Within r²SCAN+rVV10, the band of the antisymmetric N-H stretch of hydrogen-bonded NH2 bonded to Hf and Si (one mode per cell) at the reacting site after the step N-H* + HfCl4 → N-HfCl3* + HCl on β-Si3N4(0001) with 6.0 NH2 and 6.0 NH per nm² (1.5 nm² cell) (remark: such values missed their lab check in r2SCAN+rVV10; the product may have lower forms; rough for a hydrogen-bonded group) is found to have a Morse-estimated fundamental ν01 of 3301 cm⁻¹.
Within r²SCAN+rVV10, the band of the O-H stretch of hydrogen-bonded OH bonded to Si (one mode per cell) at the reacting site before the step O-HfCl3* + NH3 → O-HfCl2(NH2)* + HCl (earlier: HfCl4 binds at O-H and loses Cl as HCl) on α-cristobalite SiO2(101) with a single-silanol density of 4.9 nm⁻² (1.6 nm² per periodic cell) (remark: such values missed their lab check in r2SCAN+rVV10; rough for a hydrogen-bonded group) is found to have a Morse-estimated fundamental ν01 of 3417 cm⁻¹.
Within r²SCAN+rVV10, the band of the O-H stretch of weakly hydrogen-bonded OH bonded to three Zn (one mode per cell) at the reacting site after the step O-H* + SiMe3(NMe2) → O-SiMe3* + HNMe2 on hydroxylated w-ZnO(0001) with a bridging OH density of 5.6 nm⁻² (1.1 nm² per periodic cell) (remark: such values missed their lab check in r2SCAN+rVV10; the slab has an unscreened polarization field; the product may have lower forms; rough for a hydrogen-bonded group) is found to have a Morse-estimated fundamental ν01 of 3619 cm⁻¹.
Within r²SCAN+rVV10, the band of the O-H stretch of weakly hydrogen-bonded OH bonded to two Hf (the lower in wavenumber of 2 such; one mode per cell) at the reacting site after the step O-H* + (O)2HfCl2* → (O)3HfCl* + HCl (earlier: HfCl4 binds at O-H and loses Cl as HCl, then the grafted group loses Cl as HCl to another O-H; one surface proton had also moved) on (001) facet of monoclinic HfO2 hydroxylated to 7.6 bridging OH sites per nm² (1.1 nm² per periodic cell) (remark: such values missed their lab check in r2SCAN+rVV10; the product may have lower forms; rough for a hydrogen-bonded group) is found to have a Morse-estimated fundamental ν01 of 3452 cm⁻¹.
The band of the S-H stretch of hydrogen-bonded SH2 bonded to Zn (the lower in wavenumber of 2 such; one mode per cell) at the reacting site after the step S-H* + MoO2Cl2 → S-MoO2Cl* + HCl on ZnS(110) (B3 structure) with a partially dissociated H2S layer (1:1 with surface Zn, one-third present as SH + H) (1.2 nm² per periodic cell) was studied in r²SCAN+rVV10 (remark: the product may have lower forms; rough for a hydrogen-bonded group), where its Morse-estimated fundamental ν01 equals 2082 cm⁻¹.
Within r²SCAN+rVV10, the band of the O-H stretch of weakly hydrogen-bonded OH bonded to two Al (the 3rd highest in wavenumber of 3 such; one mode per cell) at the reacting site after the step Ru(dmbd)(CO)3 → Ru(dmbd)(CO)2* + CO (dmbd = 2,3-dimethylbutadiene) on hydroxylated (0001) surface of α-Al2O3 at a bridging OH coverage of 15.3 nm⁻² (1.4 nm² per periodic cell) (remark: such values missed their lab check in r2SCAN+rVV10; the product may have lower forms; rough for a hydrogen-bonded group) is found to have a Morse-estimated fundamental ν01 of 3506 cm⁻¹.
The band of the O-H stretch of weakly hydrogen-bonded OH bonded to two Zr (2 modes per cell) at the reacting site after the step O-H* + HfCl4 → O-HfCl3* + HCl on (001) facet of monoclinic ZrO2 hydroxylated to 7.5 bridging OH sites per nm² (1.1 nm² per periodic cell) was studied in r²SCAN+rVV10 (remark: such values missed their lab check in r2SCAN+rVV10; the product may have lower forms; rough for a hydrogen-bonded group), where its Morse-estimated fundamental ν01 equals 3531 cm⁻¹.